First-principles data

Crystal	Theory	Remark	Result
amorphous silicon-carbon-hydrogen (58 at.% Si, 37 at.% C and 5 at.% H, 2.605 g/cm3)	DFT (r2SCAN)	a learned potential made the glass	static dielectric constant 14.4
a-Al0.53Y0.47O1.5	DFT (r2SCAN)	a learned potential made the glass	static dielectric constant 13.0
a-Sn0.73Zn0.27Ox	r²SCAN+rVV10	a learned potential made the glass	density 6.396 g/cm³; elastic modulus (E) 128 GPa; mean number of nearest neighbours around a cation 5.48; average bond length 2.054 Å; formation energy -1.72 eV/atom
amorphous Ge36Ga9Te35Se20	r²SCAN with HSE06's shift	a learned potential made the glass; this method failed a lab check: Tauc gap, between like materials	theoretical Tauc gap 0.612 eV
amorphous In66Zn19Sn15 oxide	r²SCAN+rVV10	a learned potential made the glass	density 6.583 g/cm³; elastic modulus (E) 105 GPa; mean number of nearest neighbours around a cation 5.33; average bond length 2.116 Å; formation energy -1.74 eV/atom
amorphous B80H10N10 at 2.234 g/cm³	r²SCAN+rVV10	a learned potential made the glass	elastic modulus (E) 280 GPa; CN_avg 5.30; average bond length 1.739 Å; formation energy 0.00695 eV/atom; hydrostatic pressure P 1.7 GPa
amorphous Ta89Y11 oxide	r²SCAN+rVV10	a learned potential made the glass	density 7.344 g/cm³; elastic modulus (E) 87.3 GPa; mean number of nearest neighbours around a cation 5.78; average bond length 2.006 Å; formation energy -3.11 eV/atom
a-Si0.78K0.22O1.67	DFT (r2SCAN)	a learned potential made the glass	static dielectric constant 5.10